Computed values

At the r2SCAN level, thallium(I) hexafluoroarsenate (TlAsF6) in R-3m shows a ρ of 5.251 g/cm3, a mean nearest-neighbour distance of 1.895 angstrom, a lattice constant a of 7.576 angstrom, a unit cell dimension c of 7.507 angstrom and a mean distance d_avg of the 6 nearest atoms from the As site of 1.742 angstrom.
At the r2SCAN level, In3BAs3Sb in Pm shows a ρ of 5.598 g/cm3, a mean nearest-neighbour distance of 2.407 angstrom, a lattice constant a of 7.286 angstrom, a lattice constant b of 4.138 angstrom, a unit cell dimension c of 7.349 angstrom and a β angle of the conventional unit cell of 110.1 degrees.